Calculated properties

crystal, symmetry, system, functional, net Bader charge of vanadium [e], μ(V) [μ_B], relaxation volume [Å³], d_min(V-C) [Å], d_min(V-Nb) [Å]
NbC, Fm-3m, interstitial V, r2SCAN, 1.10, 0, 19.8, 1.93, 2.36